Simulation summary

Within transition-state theory on optB88-vdW//r²SCAN+rVV10, bis(ethylcyclopentadienyl)ruthenium adsorbed on a full inhibitor layer of diethyl sulfide (bound by Et2S → C2H5S* + C2H5*; 2.2 per nm²), less one molecule per cell, on clean (100) surface of TiN (A = 1.78 nm² per cell) (remark: not checked against measurements; with estimated vibrations) is found to have a Arrhenius activation energy of molecular desorption (250 °C) of 1.22 eV, a log10 of the rate constant of molecular desorption in s⁻¹ (150 °C) of 3.6, a log10 of the rate constant of molecular desorption in s⁻¹ (250 °C) of 6.4 and a log10 of the rate constant of molecular desorption in s⁻¹ (350 °C) of 8.3. The reaction [C6H5O3P]H* + HfCl4 → [C6H5O3P]HfCl3* + HCl at a full inhibitor layer of phenylphosphonic acid (bound by PhPO3H2 + OH* → PC6H5O3* + H* + H2O; 3.3 per nm²), less one molecule per cell, on amorphous HfO2 surface bearing 6.7 OH groups per nm² (1.19 nm² supercell, gas pressure 10 Pa) was studied in transition-state theory on optB88-vdW//r²SCAN+rVV10 (remark: not checked against measurements; one patch of a glass that a learned potential made; with estimated vibrations), where its log10 of the net rate per site in s⁻¹, ignoring competing reactions (150 °C) equals 4.1, its log10 of the net rate per site in s⁻¹, ignoring competing reactions (250 °C) equals 4.1 and its log10 of the net rate per site in s⁻¹, ignoring competing reactions (350 °C) equals 4.1. The reaction PH2(tBu) → PH(tBu)* + H* (PH2(tBu) = (tert-butyl)phosphine) on Ge(100)-(2×1):H with one H per dimer atom (A = 1.28 nm² per cell) was studied in ωB97M-V//r²SCAN+rVV10 (remark: r2SCAN+rVV10 missed its lab check on barriers), where its activation barrier (from the adsorbed state) equals 1.38 eV and its transition-state energy (relative to the separated reactants) equals 0.94 eV. Within transition-state theory on optB88-vdW//r²SCAN+rVV10, the reaction Ru(tmm)(CO)3 → Ru(tmm)(CO)2* + CO* (Ru(tmm)(CO)3 = tricarbonyl(trimethylenemethane)ruthenium) at a full inhibitor layer of pyridine (bound by pyridine → C5H4N* + ½ H2; 4.7 per nm²) on pristine Cu(111) (1.48 nm² supercell, gas pressure 10 Pa) (remark: not checked against measurements; a higher saddle may lie on the way; a surface atom is drawn up, over an unknown barrier; an unconfirmed saddle; with estimated vibrations) is found to have a log10 of the rate constant of the reaction from the adsorbed state in s⁻¹ (250 °C) of -11.1, a log10 of the reverse rate constant in s⁻¹ (250 °C) of 6.5 and a log10 of the forward rate per site in s⁻¹, ignoring the reverse reaction (250 °C) of -19.7. Isopropoxodimethylaluminium adsorbed on a full inhibitor layer of aniline (bound by aniline → C6H6N* + ½ H2; 2.7 per nm²), less one molecule per cell, on pristine W(110) (1.48 nm² supercell, gas pressure 10 Pa) was studied in transition-state theory on rev-vdW-DF2//r²SCAN+rVV10 (remark: not checked against measurements; with estimated vibrations), where its log10 of the equilibrium fractional coverage by the intact molecule, ignoring reactions (250 °C) equals 0.0. The reaction Ru(tmm)(CO)3 → C7H5O3Ru* + H* (by C-H scission, on the surface's metal atoms; Ru(tmm)(CO)3 = tricarbonyl(trimethylenemethane)ruthenium) at a full inhibitor layer of (dimethylamino)trimethylsilane (bound by SiMe3(NMe2) → SiC3H9* + C2H6N*; 1.1 per nm²) on Ru(0001), with a quarter layer of O in hcp hollows (2×2) (1.76 nm² cell, gas at 10 Pa) was studied in transition-state theory on optB88-vdW//r²SCAN+rVV10 (remark: not checked against measurements; the inhibitors move aside, over an unknown barrier; with estimated vibrations), where its Arrhenius activation energy of the reaction from the adsorbed state (250 °C) equals 0.62 eV, its log10 of the rate constant of the reaction from the adsorbed state in s⁻¹ (250 °C) equals 8.1 and its log10 of the reaction probability per collision (250 °C) equals -0.1. Within r²SCAN+rVV10, the reaction O-[C5H13O2Si]* + MoCl5 → O-MoCl4* + [C5H13O2Si]Cl at a full inhibitor layer of trimethoxy(propyl)silane (bound by Si(nPr)(OMe)3 + H* → SiC5H13O2* + CH4O; 2.0 per nm²), less one molecule per cell, on W native oxide, modeled as a-WO3 with 4.1 OH/nm² (A = 1.46 nm² per cell) (remark: an unconfirmed saddle; one patch of a glass that a learned potential made) is found to have a Bader charge of the reacting O atom at the transition state of -0.99 e, a Bader charge of the reacting Si atom at the transition state of 3.10 e, a Bader charge of the reacting Mo atom at the transition state of 2.23 e and a Bader charge of the reacting Cl atom at the transition state of -0.66 e. The reaction Co(C5H5)* + H2 → CoH* + CpH on amorphous Si3N4 with 4.3 NH2 and 4.3 NH per nm², carrying the product of N-H* + CoCp2 → N-Co(C5H5)* + CpH (1.16 nm² cell, gas at 10 Pa) was studied in transition-state theory on HSE06-D3(BJ)//r²SCAN+rVV10 (remark: not checked against measurements; its edge-sharing tetrahedra may be unusually reactive; one patch of a glass that a learned potential made; the precursor's own reaction is doubtful; the reference surface relaxed to a lower form; the slab has a lower form), where its log10 of the reverse rate constant in s⁻¹ (250 °C) equals 11.9, its Arrhenius activation energy of desorption of the gaseous product (250 °C) equals 0.73 eV, its log10 of the rate constant of desorption of the gaseous product in s⁻¹ (250 °C) equals 10.2 and its log10 of the reaction probability per collision (250 °C) equals -10.4. The reaction O-[C3H9Si]* + NiCp2 → O-Ni(C5H5)* + [C3H9Si]C5H5 (NiCp2 = bis(cyclopentadienyl)nickel) at a full inhibitor layer of (dimethylamino)trimethylsilane (bound by SiMe3(NMe2) + H* → SiC3H9* + C2H7N; 0.7 per nm²) on methylated amorphous SiO2 (a model of SiOCH), with 2.8 Si-CH3 and 1.4 OH per nm² (1.45 nm² cell, gas at 10 Pa) was studied in transition-state theory on HSE06-D3(BJ)//r²SCAN+rVV10 (remark: not checked against measurements; an unconfirmed saddle; its electronic state is in doubt; one patch of a glass that a learned potential made; the slab may have a lower form; with estimated vibrations), where its log10 of the rate constant of the reaction from the adsorbed state in s⁻¹ (250 °C) equals -16.0. Within transition-state theory on r²SCAN+rVV10, tetrakis(dimethylamido)hafnium adsorbed on a full inhibitor layer of aniline (bound by aniline → C6H6N* + ½ H2; 3.9 per nm²) on Mo(110) with a (2×1) overlayer of 0.5 ML O in threefold hollow sites (A = 1.82 nm² per cell) (remark: not checked against measurements; with estimated vibrations) is found to have a Arrhenius activation energy of molecular desorption (250 °C) of 0.70 eV, a log10 of the prefactor of molecular desorption in s⁻¹ (250 °C) of 19.1, a log10 of the rate constant of molecular desorption in s⁻¹ (150 °C) of 10.8 and a log10 of the rate constant of molecular desorption in s⁻¹ (250 °C) of 12.4.